Computed values

Formula & Space group & Theory & G-modulus [GPa] & Young's modulus [GPa] \\
\hline
Th3Bi2N2 & C2/m & r²SCAN & 43 & 109 \\